Within G0W0 from r2SCAN (with r2SCAN's spin-orbit coupling added), CsK2YNb2O8 (space group P-3m1) is found to have a theoretical least direct gap by G0W0 with spin-orbit coupling of 6.91 eV and a theoretical excess of the least direct gap over the band gap by G0W0 with spin-orbit coupling of 0.04 eV.